Computed values

DFT-r2SCAN run on SrHAsO4·H2O [Pbca, no. 61] finished: splitting of the top two valence bands = 0.00 eV
r2SCAN+rVV10 run on C12H14N4O4 [P-1] finished: splitting of the top two valence bands = 0.10 eV
DFT-r2SCAN run on AlAuHoLi [F-43m, no. 216] finished: splitting of the top two valence bands = 0.68 eV
r2SCAN+rVV10 run on LiK2PSe4 [Fddd, no. 70] finished: splitting of the top two valence bands = 0.00 eV
r2SCAN+rVV10 run on C24H26Cl2N4O12 [P2/c, no. 13] finished: splitting of the top two valence bands = 0.00 eV
DFT-r2SCAN run on PbLi3KO4 [P-1, no. 2] finished: splitting of the top two valence bands = 0.01 eV
DFT-r2SCAN run on lithium aluminium oxide (LiAlO2) [P4_12_12, no. 92] finished: splitting of the top two valence bands = 0.41 eV
DFT-r2SCAN run on Cu2BaF8 [I422, no. 97] finished: splitting of the top two valence bands = 0.00 eV
r2SCAN+rVV10 run on C18H12F4 [P-1, no. 2] finished: splitting of the top two valence bands = 1.21 eV
r2SCAN+rVV10 run on CaHAt [P4/nmm, no. 129] finished: splitting of the top two valence bands = 0.12 eV
DFT-r2SCAN run on KH2PO4 [P21/c] finished: splitting of the top two valence bands = 0.00 eV
r2SCAN+rVV10 run on C15H15N5O2 [P-1, no. 2] finished: splitting of the top two valence bands = 0.01 eV
DFT-r2SCAN run on HfSr7N6 [Pbcn, no. 60] finished: splitting of the top two valence bands = 0.00 eV
DFT-r2SCAN run on CaHfTi2O7 [P-1] finished: splitting of the top two valence bands = 0.00 eV
DFT-r2SCAN run on Na2Al2O(BO3)2 [Cc] finished: splitting of the top two valence bands = 0.00 eV
DFT-r2SCAN run on monoclinic sodium azide finished: splitting of the top two valence bands = 0.03 eV
DFT-r2SCAN run on Na2CaP2O7 [P-1] finished: splitting of the top two valence bands = 0.00 eV
DFT-r2SCAN run on Sn3SbF9 [Pbcm, no. 57] finished: splitting of the top two valence bands = 0.00 eV
DFT-r2SCAN run on AgBaF5 [C2/c, no. 15] finished: splitting of the top two valence bands = 0.93 eV
r2SCAN+rVV10 run on dithallium tritelluride (Tl2Te3) [C2/c, no. 15] finished: splitting of the top two valence bands = 0.01 eV
r2SCAN+rVV10 run on dibismuth triselenide (Bi2Se3) [C2/m, no. 12] finished: splitting of the top two valence bands = 0.23 eV
DFT-r2SCAN run on Ag3IO6 [C2/m, no. 12] finished: splitting of the top two valence bands = 0.16 eV
r2SCAN+rVV10 run on InSr2SbS5 [Cmc2_1, no. 36] finished: splitting of the top two valence bands = 0.41 eV
DFT-r2SCAN run on Cs5RbF6 [C2/m] finished: splitting of the top two valence bands = 0.00 eV